Simulation summary

formula  case  theory  remark  highest occupied state relative to that of the ferroelectric Pca2_1 phase (anion alignment) [eV]  E$_{CBM}$ − E$_{CBM}$(polar Pca21 phase), aligned at the anions [eV]
Sr-doped tetragonal (P42/nmc) Hf$_{0.25}$Zr$_{0.75}$O$_{2}$ with Sr on 6.25% of cation sites and compensating vacancies on 3.12% of O sites  no applied stress, one SQS realization with cell contents Zr$_{23}$Hf$_{7}$Sr$_{2}$O$_{62}$  HSE06 on r2SCAN+rVV10 geometries  not checked against measurements; the tetragonal cell is distorted, and is tetragonal only on average; nearer to cubic than to tetragonal  -0.08  0.46